Simulation summary

With DFT-LDA, we obtain for a 2D slab of HfTeSe a work function Φ of 5.00 eV.
Calculations on alpha-LiFeO2-type lithium indate (+2.4% biaxial strain in (001), no Poisson relaxation) with GGA-PBEsol yield an electron effective mass m* of 0.28 m₀.
Calculations on InAlNSb (space group P3m1, trigonal) with DFT-LDA (remark: doubtful: it includes the strain energy of another functional's geometry) yield a formation energy per atom of -0.06 eV/atom.
Calculations on In4PAs2Sb (space group R3m, rhombohedral) with SevenNet-l3i5 (machine-learned potential) yield a formation energy per atom of -0.18 eV/atom.
With DFT-LDA, we obtain for Al4Te2SeS (space group P3m1, trigonal) a harmonic mean of the directional hole effective masses of 0.357 m₀.
With GGA-PBEsol, we obtain for hexagonal BaVSe3 (biaxial ε∥ = -1%, (0001) plane) a density of states within about 0.2 eV of the Fermi energy of 0.752 states/eV per atom, a spin polarisation near the Fermi level of 64.71 % and a largest on-site spin moment of 1.096 μ_B.
Calculations on Si5C3Ge2 (space group R3m, rhombohedral) (+1% biaxial strain in (0001), no Poisson relaxation) with GGA-PBEsol yield a mean distance to the closest neighbouring atom of 1.998 Å, a shortest Ge–neighbor distance in the first coordination shell of 2.304 Å and a distance from Ge to its farthest first-shell neighbor of 2.415 Å.
Calculations on Zn2HfSnO6 (space group R3, rhombohedral) (-1.5% [0001] uniaxial strain) with GGA-PBE yield a cell parameter a of 5.358 Å, a lattice parameter c of 14.16 Å, a crystal density of 7.416 g/cm^3, a mean distance to the closest neighbouring atom of 2.017 Å, a shortest Zn–neighbor distance in the first coordination shell of 1.996 Å and a distance from Zn to its farthest first-shell neighbor of 2.016 Å.
With r2SCAN meta-GGA, we obtain for ScAlN2 (space group P3m1) (at 10 GPa) an electron effective mass m* of 0.54 m₀.
Calculations on ScTaB4 (space group Pmmm, orthorhombic) (-1.5% biaxial strain in (001), no Poisson relaxation) with GGA-PBEsol yield a density of states within about 0.2 eV of the Fermi energy of 0.112 states/eV per atom.
Calculations on Sr2Cu3O4Cl2 (space group I4/mmm, tetragonal) with MACE-MPA-0 (machine-learned potential) yield a formation energy per atom of -1.65 eV/atom.
With HSE06@PBE, we obtain for CsKBrI (space group P4mm, tetragonal) a calculated band gap of 4.95 eV.
Calculations on Ca3SiO (space group Imma, orthorhombic) (biaxial ε∥ = -1%, (001) plane) with PET-OMAD-S (machine-learned potential) yield a total energy per atom referenced to zero strain of 1.815 meV per atom and an average of the two in-plane principal stresses (tension taken as positive) of -1.465 GPa.
With BLYP+D3, we obtain for ZnSnSb2 (space group I-42d) (+1.6% uniaxial strain along [001], other dimensions held) (remark: doubtful: the differences between the cells may be largely numerical noise or rounding) a min. optical phonon freq. at Γ (imag. as negative) of 43.98 cm^-1.
Calculations on WMoS4 (space group P-6m2) with r2SCAN meta-GGA yield an electron effective mass m* of 0.55 m₀.
With GGA-PBE, we obtain for WMo (space group P21/m, monoclinic) a calculated band gap of 0.00 eV.